crystal & symmetry & case & method & remark & result \\
\hline
methylated amorphous SiO$_2$ with 2.8 Si-CH$_3$/nm² and 1.4 OH/nm² (model of SiOCH) & - & SnCl4 adsorbed, supercell area of 1.45 nm² & HSE06-D3(BJ)//r2SCAN+rVV10 & not checked against measurements; one patch of a glass that a learned potential made; the slab may have a lower form & molecular adsorption energy (negative if bound) -0.67 eV \\
bare TiN(100) & - & reaction [C5H4N]* + MoCl5 → Cl* + [C5H4N]MoCl4* at a full inhibitor layer of pyridine (bound by pyridine → C5H4N* + ½ H2; 4.5 per nm²), less one molecule per cell,, 1.78 nm² cell, gas at 10 Pa & transition-state theory on r2SCAN+rVV10 & not checked against measurements; in the adsorbed product the ligand only bridges to the surface; other bonds change too; the product can fall back, so it assumes a further step that takes 1 s; with estimated vibrations & log10 of the net rate per site in s⁻¹, ignoring competing reactions (250 °C) -10.8; log10 of the net rate per site in s⁻¹, ignoring competing reactions (400 °C) -8.4; log10 of the net rate per site in s⁻¹, ignoring competing reactions (550 °C) -6.9 \\
the reaction Ta(CH3)Cl2* → TaCl2* + CH3* on Si-terminated TaSi2(10-12) & - & - & optB88-vdW//rev-vdW-DF2 & the same calculation in rev-vdW-DF2 missed its lab check; the surface itself rearranges & activation barrier from the adsorbed reactant 0.64 eV \\
bare RuAl (110) substrate & - & C atom (bonded to 3 H and N; one of 3 alike) of intact adsorbed AlH3(NMe3), adsorption density 1.00 nm⁻² & r2SCAN+rVV10 & partly dissociated, with a bond stretched by over 18% & bond length C-H 1.09 Å; bond length C-N 1.48 Å; height above the adsorbate-free surface's top heavy atom 4.5 Å \\
gas-phase reaction Zr(NMe2)4(NH3) → Zr(NMe2)4 + NH3 & - & - & a collision-limit estimate on ωB97M-V//PBE0-D3(BJ) & not checked against measurements & log10 of an upper bound on the high-pressure rate constant in s⁻¹ (200 °C) 12.6 \\
fcc Rh Σ11 (113)[1-10] symmetric tilt grain boundary containing F solute & - & solute at the Rh site with the most free volume, 1 atom per 0.84 nm² & r²SCAN & this method missed its lab check & segregation energy from a substitutional site in bulk Rh (negative if bound) -0.52 eV \\
underdense amorphous InGaZnO$_4$ of density 5.24 g/cm³ & - & O atom (neighbours Ga at 1.89 Å (which has 4 O), Ga at 2.00 Å (3 O), In at 2.16 Å (5 O); 2.86 Å from the defect) at an O vacancy (charge 0; the missing O was bonded to 1 Ga and 2 Zn; nearest metals Ga at 1.4 Å, Zn at 1.6 Å, Zn at 2.4 Å, Zn at 3.2 Å and In at 3.5 Å), broadened by 1 eV, energy scale aligned to the experimental peak of ZnO & LAK with a full core hole on r2SCAN geometries & such values missed their lab check; a learned potential made the glass & onset of the O K-edge absorption (where the cross-section reaches 0.25 Mb) 531.71 eV; centroid of the O K-edge absorption (over 528 to 548 eV) 538.03 eV; peak energy of the O K-edge absorption (1st of 2 peaks) 533.3 eV; peak energy of the O K-edge absorption (2nd of 2 peaks) 538.7 eV \\
a-In–Ga–Zn–O with cation ratio In:Ga:Zn = 1:3:6 & - & Ga atom (bonded to 4 O; 3.99 Å from the defect) at interstitial H (charge +1; as a hydroxyl; nearest metals Zn at 2.4 Å, Ga at 2.4 Å, Ga at 2.5 Å, Ga at 2.5 Å and Zn at 2.6 Å) & LAK on r2SCAN geometries & such values missed their lab check; a learned potential made the glass; includes a lasting rearrangement of the glass & quadrupole coupling C_Q of ⁷¹Ga 15.9 MHz \\
the Al vacancy on Al/Cu-terminated C2/m CuAl(20-1) & - & ideal cut, cell with β = 125° & r2SCAN + transition-state theory with r2SCAN vibrations & this method missed its lab check on pure metals' adatoms; a lower form of the defect may exist; another, rearranged cut of this plane is lower; this ideal face wouldn't be stable in equilibrium & log10 of the defect's own diffusion coefficient in cm²/s at 300 °C (across [0-10]) -9.0; log10 of the surface mass-transport diffusivity δD in cm³/s at 100 °C (across [0-10], stoichiometric crystal) -34.9; log10 of the surface mass-transport diffusivity δD in cm³/s at 300 °C (across [0-10], stoichiometric crystal) -25.6; log10 of the surface mass-transport diffusivity δD in cm³/s at 400 °C (across [0-10], stoichiometric crystal) -23.1 \\
hydroxylated monoclinic ZrO2(-111), with 4.5 bridging OH per nm² & - & reaction O-H* + HfCp(NMe2)3 → O-Hf(NMe2)3* + CpH (HfCp(NMe2)3 = (cyclopentadienyl)tris(dimethylamido)hafnium), 1.33 nm² cell & ωB97M-V//r2SCAN+rVV10 & r2SCAN+rVV10 missed its lab check on barriers; a lower, reacted state exists; includes a rearrangement of the surface; other bonds change too & activation barrier (from the adsorbed state) 0.72 eV \\
In$_2$PdCa & Cmcm & r²SCAN meta-GGA geometry, axes labelled b, c, a from longest to shortest & HSE06 & - & ballistic conductance per area (across the (001) plane) 0.535 ×10¹⁵ S/m²; ballistic conductance per area (across the (100) plane) 0.475 ×10¹⁵ S/m²; ballistic conductance per area (across the (010) plane) 0.386 ×10¹⁵ S/m²; ballistic conductance per area (across the (110) plane) 0.467 ×10¹⁵ S/m²; ballistic conductance per area (across the (101) plane) 0.489 ×10¹⁵ S/m²; ballistic conductance per area (across the (011) plane) 0.499 ×10¹⁵ S/m² \\
additional copper atom in the amorphous Si$_2$N$_2$O matrix & - & q = 0 e, averaged over the simulation cells & DD-PBE0 on r2SCAN geometries & not checked against measurements; a learned potential made the glass; charge or spin leaves the guest in some cells; the guest binds to a flaw of the glass in some cells & barrier to migrate 10 Å from its lowest site 1.84 eV \\